Calculated properties

Compound	Symmetry	Case	Functional	Remark	Result	experiment
YPd$_2$In$_3$	#191	-	RPA@r2SCAN	-	formation enthalpy -0.59 eV per atom	-
C₈H₁₉AlCl₂N₂	P2₁, monoclinic	-	LDA	-	formation enthalpy -0.47 eV per atom	-
GaB$_3$N$_2$P$_2$	-	two-dimensional structure	GGA-PBEsol	-	calculated energy band gap 1.48 eV	-
Hf$_4$TiSe$_5$Te$_5$	#156	uniaxially strained by +1.5% along [1$\bar{1}$00], zero transverse strain	HSE	-	calculated energy band gap 0.00 eV	-
Ti$_2$WS$_4$Se$_2$	#8	-	r2SCAN+D3(BJ)	-	average nearest-neighbor distance at the 6-coordinate W site 2.440 angstrom	-
TiAg$_5$	#65	-	GGA-PBEsol	-	K$_0$ 120 GPa	-
Sc$_2$Au$_2$Zn$_3$	#12	-	r2SCAN-L	-	calculated energy band gap 0.00 eV	-
Pt$_2$Zn	#227	-	LDA	-	electronic density of states near the Fermi level (within about 0.2 eV) 1.017 states/eV per atom	-
iron (Fe)	#225	ε_[111] = +0.5%, uniaxial	rMS-RPBEl	doubtful	largest on-site spin moment 2.660 μB; strain energy per atom -8.113 meV atom⁻¹; axial stress under uniaxial loading (tensile positive) 2.692 GPa	unstrained Fe (γ (fcc), Fm-3m): ordered moment 0.7 μB (for Fe, approximate, metastable γ-Fe at low temperature)
NTe	#63	starting from the Cmcm structure	r2SCAN+rVV10	-	K$_0$ 41 GPa	-
Co$_7$Ag	#42	under biaxial strain of +3% in the (001) plane	EAM (force field)	-	strain energy per atom 14.79 meV atom⁻¹; half-trace of the in-plane stress tensor (compression negative) 6.304 GPa	-
MnIrCoSn	#216	-	PBEsol+SOC	-	electronic density of states near the Fermi level (within about 0.2 eV) 0.299 states/eV per atom; largest on-site spin moment 3.432 μB; maximum magnitude of the site-projected orbital moment 0.053 μB	-